Calculated properties

Calculations on a pair made of C substituting for Al and Si substituting for Al (CAl–SiAl) in corundum (Al2O3) (charge +1, spin 1/2, about C3 symmetry, nucleus: Al with 6 O at 1.82 to 2.17 Å, 3.0 Å from the atom with the most spin, mean of 3 alike) with HSE06 hybrid DFT (remark: the isotropic part lacks core polarization) yield an aluminum-27 A-tensor principal value closest to zero of 4.26 MHz, an aluminum-27 A-tensor principal value ranked second by magnitude of 4.62 MHz and a largest-magnitude principal value of the ²⁷Al hyperfine tensor of 7.93 MHz.
With HSE06 hybrid DFT, we obtain for a pair made of Zr substituting for Al and a vacancy on the Al sublattice (ZrAl–VAl) in w-AlN (charge +1, spin 3/2, about Cs symmetry, nucleus: Al with 4 N at 1.87 to 1.88 Å, 1.87 Å from the atom with the most spin, mean of 2 alike) (remark: the ground state is unsure; the isotropic part lacks core polarization) an aluminum-27 A-tensor principal value closest to zero of -8.83 MHz, an aluminum-27 A-tensor principal value ranked second by magnitude of -9.92 MHz and a largest-magnitude principal value of the ²⁷Al hyperfine tensor of -10.1 MHz.